{"formula": "GeSF2", "sg": "Pnna", "xc": "r2SCAN+rVV10", "S quadrupolar coupling magnitude [MHz]": 35.2, "highest-frequency S NQR line [MHz]": 18.0, "main component Vzz of the EFG tensor at F [×10²¹ V/m²]": 16.7, "asymmetry parameter of the electric field gradient at F": 0.08}
{"formula": "cubic Ni3B7O13I boracite", "xc": "r2SCAN+U", "I quadrupolar coupling magnitude [MHz]": 20.8, "highest-frequency I NQR line [MHz]": 6.23}
{"formula": "Hf2ZrCu", "sg": "P4/mmm", "xc": "r2SCAN", "Zr quadrupolar coupling magnitude [MHz]": 17.4, "highest-frequency Zr NQR line [MHz]": 5.21, "main component Vzz of the EFG tensor at Cu [×10²¹ V/m²]": -2.72, "asymmetry parameter of the electric field gradient at Cu": 0.00, "Cu quadrupolar coupling magnitude [MHz]": 14.5, "highest-frequency Cu NQR line [MHz]": 7.25}
{"formula": "Ta2Nb10RuAu3", "sg": "Pmmm", "xc": "r2SCAN", "Ru quadrupolar coupling magnitude [MHz]": 5.36, "highest-frequency Ru NQR line [MHz]": 1.60}
{"formula": "NbN", "sg": "I4_1md", "xc": "r2SCAN", "N quadrupolar coupling magnitude [MHz]": 0.538, "highest-frequency N NQR line [MHz]": 0.463}
{"formula": "SrCaCdAsP", "sg": "Cmc21", "xc": "r2SCAN+rVV10", "As quadrupolar coupling magnitude [MHz]": 83.7, "highest-frequency As NQR line [MHz]": 41.9, "main component Vzz of the EFG tensor at P [×10²¹ V/m²]": 4.96, "asymmetry parameter of the electric field gradient at P": 0.44}
{"formula": "La2Ir3AlSi4", "sg": "P-4m2", "xc": "r2SCAN", "Al quadrupolar coupling magnitude [MHz]": 5.50, "highest-frequency Al NQR line [MHz]": 1.65}
{"formula": "Ba3ScNb2O9", "sg": "P-3m1", "xc": "r2SCAN", "Nb quadrupolar coupling magnitude [MHz]": 1.36, "highest-frequency Nb NQR line [MHz]": 0.226}
{"formula": "HfZrZn17", "sg": "R3m", "xc": "r2SCAN", "Zr quadrupolar coupling magnitude [MHz]": 5.92, "highest-frequency Zr NQR line [MHz]": 1.78}
{"formula": "Mg3BiSb", "sg": "P21/m", "xc": "r2SCAN+rVV10", "Sb quadrupolar coupling magnitude [MHz]": 53.3, "highest-frequency Sb NQR line [MHz]": 14.7}
{"formula": "CrNi6Ga", "sg": "P4/mmm", "xc": "r2SCAN", "Ga quadrupolar coupling magnitude [MHz]": 0.516, "highest-frequency Ga NQR line [MHz]": 0.258}
{"formula": "NaHgIn", "sg": "P-6m2", "xc": "r2SCAN", "In quadrupolar coupling magnitude [MHz]": 164, "highest-frequency In NQR line [MHz]": 27.3}
{"formula": "MgMoO4·H2O", "sg": "P-1", "xc": "r2SCAN", "Mo quadrupolar coupling magnitude [MHz]": 0.776, "highest-frequency Mo NQR line [MHz]": 0.228}
{"formula": "ScCo4Si2", "sg": "P42/mnm", "xc": "r2SCAN", "Co quadrupolar coupling magnitude [MHz]": 14.7, "highest-frequency Co NQR line [MHz]": 3.12, "main component Vzz of the EFG tensor at Si [×10²¹ V/m²]": -1.58, "asymmetry parameter of the electric field gradient at Si": 0.65}
{"formula": "Fr2SnAs2", "sg": "Ibam", "xc": "r2SCAN+rVV10", "As quadrupolar coupling magnitude [MHz]": 156, "highest-frequency As NQR line [MHz]": 82.4}
{"formula": "TiV2PdN", "sg": "P4/mmm", "xc": "r2SCAN", "V quadrupolar coupling magnitude [MHz]": 8.69, "highest-frequency V NQR line [MHz]": 1.86, "main component Vzz of the EFG tensor at N [×10²¹ V/m²]": 0.56, "asymmetry parameter of the electric field gradient at N": 0.57, "N quadrupolar coupling magnitude [MHz]": 0.276, "highest-frequency N NQR line [MHz]": 0.246}
{"formula": "CsBS3O11", "sg": "P2_1/c", "xc": "r2SCAN", "B quadrupolar coupling magnitude [MHz]": 0.532, "highest-frequency B NQR line [MHz]": 0.285}
{"formula": "KBaI3", "sg": "Cmcm", "xc": "r2SCAN+rVV10", "Ba quadrupolar coupling magnitude [MHz]": 8.92, "highest-frequency Ba NQR line [MHz]": 4.88}
{"formula": "Rb3Bi2Br3Cl6", "sg": "P321", "xc": "r2SCAN+rVV10", "Br quadrupolar coupling magnitude [MHz]": 159, "highest-frequency Br NQR line [MHz]": 79.7, "main component Vzz of the EFG tensor at Cl [×10²¹ V/m²]": 11.3, "asymmetry parameter of the electric field gradient at Cl": 0.07, "Cl quadrupolar coupling magnitude [MHz]": 22.3, "highest-frequency Cl NQR line [MHz]": 11.2}
{"formula": "RbHgInCl4", "sg": "P21/m", "xc": "r2SCAN+rVV10", "In quadrupolar coupling magnitude [MHz]": 154, "highest-frequency In NQR line [MHz]": 24.9}
{"formula": "SmCo2Ge2", "sg": "I4/mmm", "xc": "r2SCAN", "Ge quadrupolar coupling magnitude [MHz]": 41.6, "highest-frequency Ge NQR line [MHz]": 6.94}
{"formula": "VSe4Br", "sg": "C2/c", "xc": "r2SCAN+rVV10", "Br quadrupolar coupling magnitude [MHz]": 149, "highest-frequency Br NQR line [MHz]": 74.9}
{"formula": "Cs4KCuSb2", "sg": "R-3m", "xc": "r2SCAN+rVV10", "Cu quadrupolar coupling magnitude [MHz]": 45.3, "highest-frequency Cu NQR line [MHz]": 22.7, "main component Vzz of the EFG tensor at Sb [×10²¹ V/m²]": 0.00}
{"formula": "EuGdH4", "sg": "P4/mmm", "xc": "r2SCAN", "Gd quadrupolar coupling magnitude [MHz]": 80.9, "highest-frequency Gd NQR line [MHz]": 40.4, "main component Vzz of the EFG tensor at H [×10²¹ V/m²]": 0.10, "asymmetry parameter of the electric field gradient at H": 0.99, "H quadrupolar coupling magnitude [MHz]": 0.0070, "highest-frequency H NQR line [MHz]": 0.007}